Computed values

| formula | case | functional | remark | energy relative to AbC AcB stacking [meV per unit cell] | interlayer spacing between the facing atomic planes [Å] | electrostatic potential step (vacuum above minus below) [mV] |
|---|---|---|---|---|---|---|
| antiparallel bilayer of MgCl2 on ZrS2 with its upper layer shifted 5/6 of the cell's long diagonal from AbC CbA stacking | commensurate cell strained to a common lattice, A/B/C lettering from the lowest plane up, upper case for anions, AbC AcB at a shift of 1/3 | r2SCAN+rVV10 | not checked against measurements | 37.05 | 3.435 | 87.7 |